DFT results

With PET-OMAD-S (machine-learned potential), we obtain for V2WTa3C6 [P-6] a shear modulus (VRH average) of 123.8 GPa, an E_VRH of 322.4 GPa, a c11 of 396.9 GPa, a c12 of 217.7 GPa, a c13 of 148.8 GPa and a c33 of 633.9 GPa.

With PET-OMat-S (machine-learned potential), we obtain for Hf3ZrAl4N8 [P-3m1, #164] a shear modulus (VRH average) of 159.6 GPa, an E_VRH of 390.1 GPa, a c11 of 484.1 GPa, a c12 of 103.4 GPa, a c13 of 62.85 GPa and a c33 of 693.0 GPa.

Calculations on zinc-blende cadmium(II) telluride with PBE yield a shear modulus (VRH average) of 12.25 GPa, an E_VRH of 33.23 GPa, a c11 of 48.16 GPa, a c12 of 33.74 GPa, a c44 of 17.48 GPa and a VRH Poisson's ratio of 0.356. Experiment gives it a shear modulus of 14.2 GPa, a Young's modulus of 38 GPa (polycrystal, 298 K), a C11 of 53.51 GPa (zincblende, 298 K), a C12 of 37.4 GPa (zinc blende, 298 K), a C44 of 20 GPa (single crystal) and a Poisson's ratio of 0.41 (zincblende).

With MACE-MPA-0 (machine-learned potential), we obtain for Rb3TaO8 [I-42m, #121] a shear modulus (VRH average) of 16.51 GPa, an E_VRH of 43.15 GPa, a c11 of 68.22 GPa, a c12 of 27.51 GPa, a c13 of 24.18 GPa and a c33 of 51.51 GPa.

Calculations on MgZnF4 [I41md] with SevenNet-l3i5 (machine-learned potential) yield a shear modulus (VRH average) of 41.04 GPa, an E_VRH of 107.5 GPa, a maximum zone-centre phonon frequency ω_max of the modelled cell of 488.4 1/cm, a mixing energy relative to MgF2 and ZnF2 in the P42/mnm structure of 2.246 meV per atom, a VRH Poisson's ratio of 0.310 and a polycrystalline longitudinal sound velocity of 6.184 km s⁻¹.

Calculations on TaW3Mo [Fmm2, #42] with EAM (force field) yield a shear modulus (VRH average) of 127.2 GPa, an E_VRH of 330.8 GPa, a VRH Poisson's ratio of 0.300, a polycrystalline longitudinal sound velocity of 5.116 km s⁻¹, an isotropic aggregate VS of 2.735 km s⁻¹ and a θD from the mean sound velocity of 359.6 K.

Calculations on Co2PtPd [Pmmm, #47] with PET-OMat-S (machine-learned potential) yield a shear modulus (VRH average) of 88.77 GPa, an E_VRH of 222.2 GPa, a VRH Poisson's ratio of 0.252, a polycrystalline longitudinal sound velocity of 4.532 km s⁻¹, an isotropic aggregate VS of 2.611 km s⁻¹ and a θD from the mean sound velocity of 363.7 K.

With SevenNet-0 (machine-learned potential), we obtain for In3Al3Sb2PAs3 [P31m, #157] a shear modulus (VRH average) of 19.35 GPa, an E_VRH of 51.75 GPa, a maximum zone-centre phonon frequency ω_max of the modelled cell of 356.1 1/cm, a mixing energy relative to InAlPAs and InAlSbAs in the P3m1 structure of 1.789 meV per atom, a VRH Poisson's ratio of 0.337 and a Vickers hardness (empirical model) of 2.922 GPa.

Calculations on PdPt3S4 [Fmmm, #69] with PET-OMat-S (machine-learned potential) yield a shear modulus (VRH average) of 30.51 GPa, an E_VRH of 83.49 GPa, a maximum zone-centre phonon frequency ω_max of the modelled cell of 435.6 1/cm, a mixing energy relative to PtS and PdS in the P42/mmc structure of -0.513 meV per atom, a VRH Poisson's ratio of 0.368 and a polycrystalline longitudinal sound velocity of 4.053 km s⁻¹.

Calculations on SrCa3 [Pm-3m, #221] with SevenNet-l3i5 (machine-learned potential) yield a shear modulus (VRH average) of 6.58 GPa, an E_VRH of 17.06 GPa, a ΔE_mix vs. Fm-3m Sr and Fm-3m Ca of 13.29 meV per atom, a VRH Poisson's ratio of 0.295, a polycrystalline longitudinal sound velocity of 3.451 km s⁻¹ and an isotropic aggregate VS of 1.860 km s⁻¹.

Calculations on diamond cubic elemental silicon with optB86b-vdW yield a shear modulus (VRH average) of 61.67 GPa, an E_VRH of 150.9 GPa, a c11 of 153.7 GPa, a c12 of 59.78 GPa, a c44 of 74.01 GPa and a VRH Poisson's ratio of 0.224. Experiment gives it a shear modulus of 66.6 GPa (isotropic aggregate from single-crystal data), a Young's modulus of 162 GPa, a C11 of 166 GPa (single crystal, 300 K), a C12 of 63.9 GPa (cubic, single crystal, 298 K), a C44 of 79.5 GPa (single crystal) and a Poisson's ratio of 0.28 (298 K).

With MACE-MPA-0 (machine-learned potential), we obtain for LaCeO2Te [I4mm] a shear modulus (VRH average) of 39.50 GPa, an E_VRH of 98.20 GPa, a c11 of 135.6 GPa, a c12 of 30.55 GPa, a c13 of 34.59 GPa and a c33 of 105.4 GPa.